Within r2SCAN meta-GGA, tetragonal CrPd5Au2 [I4/mmm] is found to have an atomic volume of 15.5 Å^3/atom. The 155Gd Mössbauer resonance in orthorhombic Gd2YNiPt2Sn3 [Amm2] was studied in r2SCAN meta-GGA, where its gadolinium isomer shift δ_IS (rel. to source in SmPd3 matrix) equals 0.39 mm/s, its quadrupole coupling eQV_zz at the Gd site equals 3.79 mm/s, its Gd-site V_zz equals 8.61 ×10²¹ V/m² and its Gd quadrupolar asymmetry parameter η_Q equals 0.35. monoclinic Rb2CeNpS4 [P2/m] was studied in r2SCAN+rVV10, where its atomic volume equals 29.1 Å^3/atom. tetragonal Y5Rh2Sn [I4/mcm] was studied in r2SCAN meta-GGA, where its ρλ along the worst axis equals 25.7 ×10⁻¹⁶ Ω m².